Computed values

According to PBEsol, Co3NiC2 [#6] (under biaxial strain of +2.4% in the (001) plane) (remark: doubtful) has an energy relative to the unstrained cell of 10.05 meV/atom.
At the rigid-ion Morse (force field) level, Zr3GeO8 [#47] (+2% [010] uniaxial strain) shows an energy relative to the unstrained cell of 5.992 meV/atom and a uniaxial stress, positive in tension of 7.860 GPa.